Calculated properties

compound; space group; case; method; remark; isotropic principal value of the elastic dipole (positive if it expands the crystal) (charge 0) [eV]
C (carbon); Fd-3m, no. 227; chromium substitutional, most stable geometry for each charge state; DD-r²SCAN; -; 29.0
GaAs (gallium monoarsenide); -; gallium-site platinum, most stable geometry for each charge state; DD-r²SCAN; the spin is unsure; 0.1